Simulation summary

Be₆P₃N in #2
functional: r²SCAN
ΔH_f: -0.4 eV atom⁻¹

HfN (hafnium mononitride) in #194, (10-10) slab
functional: r²SCAN
work function: 3.3 eV
observed: HfN (Fm-3m): work function = 3.7 eV

BiAs (bismuth arsenide) in #12, start: HSE06
functional: G0W0@HSE06 with spin-orbit coupling
classification margin from one-shot GW: 0.67 eV
signed inversion gap at the G0W0 level (negative when bands are inverted): -0.80 eV
lasting inversion energy from one-shot GW: -0.67 eV

GeWTe₃ in #149
functional: r²SCAN+rVV10
ΔH_f: -0.1 eV atom⁻¹

Cu₂TiO₃(SeO₃) in #2
functional: r²SCAN+rVV10
calculated electronic band gap: 1.3 eV

AlRuO₄ in #14
functional: r²SCAN
remark: not an altermagnet
spin polarisation of the current along its most favourable direction: 0.00 %
largest altermagnetic band splitting: 0.00 eV
mean altermagnetic spin-splitting energy ⟨ΔE⟩: 0.000 eV

Sc₃Ga₂ in #139
functional: r²SCAN
bulk elastic modulus: 76 GPa

RuPd₃P₅ in #9
functional: r²SCAN+rVV10
volume per atom: 16 A^3/atom

Sr₂MgAlN₃ in #4
functional: r²SCAN
crystal density: 4.28 g/cm3
E_compound − E_competing phases: 16 meV atom⁻¹
atomisation energy per atom: 4.40 eV atom⁻¹

NiPdSi in #189
functional: r²SCAN
remark: the crystal is unstable
energy released in the reaction with solid sulfur: 0.68 eV per S atom

GaCrMoTe₄ in #8
functional: r²SCAN+rVV10
ΔH_f: -0.3 eV atom⁻¹

Li₂NiRh₅B₂ in #127, (100) slab
functional: r²SCAN
specific surface energy: 1.8 J/m²

Bi4O5S in Aea2
functional: r²SCAN+rVV10
crystal density: 8.65 g/cm3
E_compound − E_competing phases: 36 meV atom⁻¹
atomisation energy per atom: 3.94 eV atom⁻¹

CrSn₂O₆ in #31
functional: r²SCAN+U+rVV10
volume per atom: 11 A^3/atom

VOsSi in #62
functional: r²SCAN
shear elastic modulus: 116.2 GPa
modulus of elasticity: 296 GPa

B₂O₃ (boric oxide) in #199
functional: r²SCAN
magnetic moment per atom: 0.0 μ_B/atom

CuZn2GaS4 in I-4
functional: r²SCAN
magnetic moment per atom: 0.0 μ_B/atom

Cu3ZnO4 in P-43n
functional: r²SCAN
maximum local moment m_max: 0.57 μ_B
saturation magnetisation μ_0M_s: 0.00 T
energy by which FM order is favored over the best competing order: -30 meV per magnetic atom

Co6InN3 in Pmmm
functional: r²SCAN
crystal density: 7.65 g/cm3
E_compound − E_competing phases: 172 meV atom⁻¹
atomisation energy per atom: 4.36 eV atom⁻¹
Fermi-level density of states: 0.60 per eV per atom

BaSnS₃ in #62
functional: G0W0@r²SCAN (with r²SCAN's spin-orbit coupling added)
smallest direct bandgap in single-shot GW (G₀W₀) with spin–orbit effects: 2.15 eV
calculated ΔE_g (direct minus fundamental, SOC-corrected G0W0): 0.21 eV

Pd₉Pb in #123
functional: r²SCAN
remark: the magnetic order is undecided
magnetic moment per atom: 0.2 μ_B/atom

TiGeMoO6 in Pc
functional: HSE
magnetic moment per atom: 0.0 μ_B/atom

YSnVS5 in Pm
functional: r²SCAN+rVV10
calculated electronic band gap: 0.0 eV

SrTiO2 in Cmcm
functional: r²SCAN+U
ΔH_f: -2.8 eV atom⁻¹